Computed values

[HSEsol] double perovskite calcium orthotellurate: enthalpy of formation = -2.54 eV/atom
[HSE06 with spin-orbit coupling] Ni3Bi2S2 (C2/m): HSE06 band gap reduction due to spin-orbit coupling = 0.00 eV
[r²SCAN] Tb2Ni2In (Cmmm), (061) surface plane, NM calculation: surface energy γ = 1.30 J/m2
[r²SCAN] copper indium diselenide (P-4m2): crystal density = 5.69 g/cm³, energy relative to competing phases = -34 meV per atom, E_coh = 3.40 eV/atom; vs experiment: CuInSe2 (I-42d): cohesive energy 3.239 eV per atom (heat of atomization); CuInSe2 (chalcopyrite, I-42d): density 5.77 g/cm³
[r2SCAN+rVV10] InP3O9 (Cc): enthalpy of formation = -2.30 eV/atom
[RPA, on RPBE's structures] Co2AlGe2 (P-3m1), (0001) surface plane, sites: 1: RPA adsorption energy of H = 0.13 eV
[r²SCAN] Ag2In2TeSe3 (C2), (11-1) surface: surface energy γ = 0.32 J/m2
[derived from HSE06, and from a hydrogen-like model (on r2SCAN's band mass), and from the study of a defect (r2SCAN, against HSE06's band edges)] niobium iron antimonide (F-43m), Co dopant on a Fe site (CoFe): formation energy of the ionized donor at the CBM = 0.32 eV
[HSE] Ga4Ge2O8(OH)F3 (Pc): calculated min. direct gap = 5.00 eV
[G0W0 with spin-orbit coupling] PbHg2I6 (C2/c): calculated electronic band gap = 2.73 eV
[r²SCAN] Mo2Si (I4/mcm), (211) surface plane: workfunction = 4.48 eV
[r²SCAN] Ti3Se (Cmcm), interstitial B (B_{i}): interstitial boron binding energy = 1.05 eV, V(host + one B atom) − V(host) = 7.2 Å³, difference in total cell magnetic moment (with minus without one interstitial B atom) = 0.00 Bohr magnetons
[r2SCAN, against HSE06's band edges] monoclinic gallium(III) selenide, As dopant on a Se site (AsSe): ionization energy of the deepest defect level, measured from the nearer band edge = 0.65 eV, acceptor ionization energy = 0.65 eV, classical carrier capture barrier ΔEb = 0.56 eV, E_peak of the acceptor emission = 1.01 eV
[RPBE] Hf2Zr3N4 (P-3m1), (10-13) surface plane (remark: on (10−13), next to Zr, at a higher saddle than the lowest, with the bond at 1.86 Å): transition-state energy ETS for dissociative adsorption of CO with the RPBE functional = -2.30 eV
[r²SCAN] SrB2 (P6/mmm): enthalpy of formation = 0.12 eV/atom
[the study of doping limits (r2SCAN+rVV10, against HSE06's band edges)] Bi3InS6 (P21/m): n-type pinning energy below the CBM = 0.35 eV
[HSE] ordered CdSe0.2S0.8 (Cmc2_1), carriers: holes: smallest principal hole effective mass (HSE06) = 1.04 m0, HSE06-calculated hole mass mh along the highest-mass direction = 1.47 m0, m*_DOS,h (HSE06) = 1.33 m0, assured hole density-of-states effective mass (HSE06) = 1.33 m0, valence band complexity factor Nv*K* from HSE06 = 1.2, assured hole Fermi surface complexity factor (HSE06) = 1.2
[the study of doping limits (r2SCAN, against HSE06's band edges)] AgCdVO4 (Pnma): n-type pinning energy below the CBM = 1.49 eV
[r2SCAN+rVV10] calcium magnesium oxide (R-3m), (10-14) surface plane: IP = 4.62 eV
[r²SCAN] TiCuIn (P6_3/mmc): enthalpy of formation = -0.15 eV/atom
[r²SCAN] Sc2In4O9 (P-3c1): dE_g/dT near 300 K (fixed lattice, r2SCAN phonons) = -0.506 meV/K
[GGA-PBEsol] Ti4Al (Imma), (012) surface plane: surface energy γ = 2.07 J/m2
[r²SCAN] Ag7Al (P4/mmm): volume = 17.0 A^3/atom
[r²SCAN] ScHf5 (P-62m), (10-10) surface plane (remark: on the ScHf side of (10−10), with the saddle 0.19 eV below the gas): r2SCAN H2(g) dissociative chemisorption barrier = 0 eV
[HSE] Bi2SeS2 (Pnma): volume = 27.1 A^3/atom
[r2SCAN+rVV10] lanthanum monogermanide (Pnma), (210) surface plane: surface energy γ = 0.98 J/m2
[r²SCAN] AcAl3 (P63/mmc): enthalpy of formation = -0.41 eV/atom
[r2SCAN+rVV10] Y4As3 (R-3m): total magnetic moment per atom = 0.00 μ_B/atom
[r²SCAN] Sr6CaZr(BO3)6 (R-3): total magnetic moment per atom = 0.00 μ_B/atom
[HSE] ordered Mg0.75Cd0.125Zn0.125O (P4/mmm): calculated electronic band gap = 2.96 eV
[r2SCAN+rVV10] Ho2TeSe2 (Immm), neutral missing Se atom (VSe) (remark: 4f moments left out): change in total cell magnetization due to one vacancy = 0.00 Bohr magnetons
[DD-r2SCANH with spin-orbit coupling] Y17BiIr6O36 (P1): calculated electronic band gap = 3.68 eV